First-principles data

Formula, Symmetry, Method, Calculated smallest direct gap [eV]
TlScS2, P63/mmc, r2SCANh, 2.638
GaAl5As6, C222, GLLB-SC, 2.501